Mg₂AlSbO₆ (space group R3, rhombohedral) | r2SCAN meta-GGA | elastic stiffness C11 360 GPa | elastic stiffness C12 127 GPa | elastic stiffness C13 109 GPa | elastic stiffness C33 338 GPa | elastic stiffness C44 113 GPa | elastic stiffness C14 10.8 GPa
Cs₃CuCl₄ (space group Pmn2₁, orthorhombic) | r2SCAN+rVV10 | Bader partial charge averaged over Cs sites 0.86 e | Bader partial charge averaged over Cu sites 0.57 e | Bader partial charge averaged over Cl sites -0.78 e
nickel monogermanide (NiGe) (space group C2/m, monoclinic) | r2SCAN meta-GGA | elastic stiffness C46 -11.3 GPa
Fr₂SrNb₂O₇ (space group C2/m, monoclinic) | r2SCAN meta-GGA | electric field gradient Vzz at Fr 24.1 ×10²¹ V/m² | EFG asymmetry (Fr) 0.01 | electric field gradient Vzz at Sr 0.62 ×10²¹ V/m² | EFG asymmetry (Sr) 0.44 | modulus of the strontium nuclear quadrupole coupling e²Qq/h 4.59 MHz | highest Sr NQR frequency 0.754 MHz
Pd₆Zn₅As (space group Immm, orthorhombic) | r2SCAN meta-GGA | nearest-neighbour bond length d(Pd–Zn) 2.58 Å | nearest-neighbour bond length d(Pd–As) 2.63 Å
Ba₂Ag₄Zn₃In (space group P4̄m2, tetragonal) | r2SCAN meta-GGA | wavelength of the reflectance dip 650 nm | dip reflectance 69 %
Sc2SeS (space group P63/mmc) | r2SCAN meta-GGA | elastic stiffness C11 155 GPa | elastic stiffness C12 65.7 GPa | elastic stiffness C13 68.2 GPa | elastic stiffness C33 177 GPa | elastic stiffness C44 82.5 GPa
ThCr2Si2-type KNi₂Se₂ | r2SCAN meta-GGA | L* (CIELAB colour) 64 | CIELAB red-green coordinate a* -13 | yellowness (b*) -4 | C* 14
Sr₂NiTeO₆ (space group P2₁/c, monoclinic) | r2SCAN+U | Ni-site μ_spin magnitude (incl. SOC) 1.71 μ_B
BaGd2PtO5 (space group P4/mbm) | r2SCAN meta-GGA | mean Gd spin moment together with the spin it induces in its surroundings 7 μ_B
Rh₆AuIn₅ (space group Cmmm, orthorhombic) | r2SCAN meta-GGA | bulk modulus B 176 GPa
C₃H₄N₆O₂ (space group P2₁/c, monoclinic) | r2SCAN+rVV10 | N 2p PDOS per atom integrated over occupied states 2.9 | barycentre of the filled part of the N 2p band referenced to the valence band edge Ev -4.75 eV
BaAu₂InGe (space group P4/nmm, tetragonal) | r2SCAN meta-GGA (remark: metallic, and in good metals electrons carry most of the heat) | B/G 2.65 | vl 3.24 km/s | transverse acoustic velocity 1.63 km/s | mean sound velocity vm 1.82 km/s | Debye temperature 188 K | amorphous limit of the lattice thermal conductivity 0.43 W m⁻¹ K⁻¹
Ta₂Ru₅ZnB₂ (space group P4/mbm, tetragonal) | r2SCAN meta-GGA | absorption cross section per unit volume of a small sphere in water from 400 to 700 nm 8.0 μm²/μm³ | absorption cross section per unit volume of a small sphere in water from 700 to 1350 nm 4.0 μm²/μm³
Rh2CuSb (space group I4/mmm) | r2SCAN meta-GGA | ρλ product along the least favorable axis 15.2 ×10⁻¹⁶ Ω m²
SrCu₂GeS₄ (space group Pmn2₁, orthorhombic) | r2SCAN meta-GGA (remark: elastically unstable) | elastic stiffness C44 -7.1 GPa | elastic stiffness C55 21.9 GPa | elastic stiffness C66 17.0 GPa
CaMnPH (space group P4/nmm, tetragonal) | r2SCAN shifted to the HSE06 gap | ordinary refractive index at 589 nm 3.66 | refractive index along the c axis at 589 nm 3.18
C₈H₁₈Cl₃FeN₂O₆ (space group C2, monoclinic) | r2SCAN+SOC | MAE per unit volume 0.13 MJ/m³ | magneto-crystalline anisotropy energy E_MCA 0.30 meV per magnetic atom | magnetization due to electron spin 0.16 T
LaAu4In5 (space group C2/m) | r2SCAN meta-GGA | lanthanum 5d density of states at the Fermi energy per eV per lanthanum atom 0.64 | lanthanum 4f density of states at the Fermi energy per eV per lanthanum atom 0.12 | gold 5d density of states at the Fermi energy per eV per gold atom 0.078 | indium 5s density of states at the Fermi energy per eV per indium atom 0.086 | indium 5p density of states at the Fermi energy per eV per indium atom 0.48
PrZn₂ (space group Imma, orthorhombic) | r2SCAN meta-GGA | bulk modulus B 56 GPa
WRh₂Pd (space group Pmmn, orthorhombic) | r2SCAN meta-GGA | modulus of the palladium nuclear quadrupole coupling e²Qq/h 52.1 MHz | highest Pd NQR frequency 15.0 MHz
CaAg₃F₆ (space group Cmmm, orthorhombic) | r2SCAN meta-GGA | cell volume per atom 16 A^3/atom
Mg2Ta2Ir3 (space group R-3m) | r2SCAN meta-GGA | reflectivity (450 nm) 43 % | reflectivity (550 nm) 48 % | reflectivity (633 nm) 49 % | reflectivity (650 nm) 48 %
Cs4SnBr6 (space group R-3c) | r2SCAN+SOC | spin-splitting energy ΔE (VB) 0.00 meV | k-linear spin-splitting coefficient of the valence band 0.00 eV Å | spin splitting of the conduction band 0.00 meV | spin-splitting coefficient α for conduction electrons 0.00 eV Å